When a surface Al atom (bonded to 9 Al, and to O of the adsorbate; level with the adsorbate-free surface's top heavy atom; one of 2 alike) beside reacted H2O2 (split into H2O (on Al) and O (on Al)) on bare Al(111) (coverage 0.91 per nm²) is calculated with PBEsol ΔSCF on r²SCAN+rVV10 geometries (remark: its lab check passed, but had no case like this; other products may be lower), the core-level Al 2p3/2 binding energy (from the Fermi level, calibrated to one measured line) is 73.11 eV and the core-level Al 2p3/2 binding-energy shift (relative to the substrate's own line) is 0.46 eV.

When an Al atom (in C3H10AlN2O; bonded to O and N, and to 3 N of the surface) of the adsorbed product of the step N-AlMe(OiPr)* + N2H4 → N-Al(OiPr)(NHNH2)* + CH4 (earlier: AlMe2(OiPr) monomer binds at N-H and loses Me as CH4) on (NH$_{2}$ + H)/AlN(10-10) (one Al-NH$_{2}$ bond per top Al, one N-H bond per top N) (surface concentration Γ = 1.08 nm⁻²) is calculated with PBEsol ΔSCF on r²SCAN+rVV10 geometries (remark: its lab check passed, but had no case like this; its calibration, in a metal, may not carry over; the product may have lower forms), the core-level Al 2p3/2 binding energy (from the vacuum level of the adsorbate-free surface, calibrated to one measured line) is 77.43 eV.

When an Al atom (in C2H5Al; bonded to 2 C, and to 3 Ta of the surface) of reacted AlMe2Cl (split into C2H5Al (on Ta), H (on Ta) and Cl (on Ta)) on bare Ta(110) slab (surface concentration Γ = 0.81 nm⁻²) is calculated with r²SCAN ΔSCF on r²SCAN+rVV10 geometries (remark: its lab check passed, but had no case like this; its calibration, in a metal, may not carry over; other products may be lower), the core-level Al 2p3/2 binding energy (from the Fermi level, calibrated to one measured line) is 72.44 eV.

When a surface Al atom (bonded to 3 O, and to N of the adsorbate; 0.3 Å above the adsorbate-free surface's top heavy atom) beside intact adsorbed MeNH2 on Al$_{2}$O$_{3}$(0001) (α phase, clean surface) (surface concentration Γ = 0.73 nm⁻²) is calculated with HSE06 ΔSCF on r²SCAN+rVV10 geometries (remark: its calibration, in a metal, may not carry over), the core-level Al 2p3/2 binding energy (from the vacuum level of the adsorbate-free surface, calibrated to one measured line) is 78.22 eV.

When an Al atom (bonded to O and 2 C, and to As of the surface) of intact adsorbed AlMe2(OiPr) on bare GaAs(110) (coverage 0.74 per nm²) is calculated with HSE06 ΔSCF on r²SCAN+rVV10 geometries (remark: its lab check passed, but had no case like this; its calibration, in a metal, may not carry over), the core-level Al 2p3/2 binding energy (from the vacuum level of the adsorbate-free surface, calibrated to one measured line) is 78.02 eV.

We ran HSE06 ΔSCF on r²SCAN+rVV10 geometries on an Al atom (bonded to 3 Cl, and to O of the surface) of intact adsorbed AlCl3 on bare monoclinic-phase ZrO$_{2}$ (-111) substrate (surface concentration Γ = 0.75 nm⁻²) (remark: its lab check passed, but had no case like this; its calibration, in a metal, may not carry over; at best metastable, as a reacted form is lower) and found that its core-level Al 2p3/2 binding energy (from the vacuum level of the adsorbate-free surface, calibrated to one measured line) is 79.71 eV.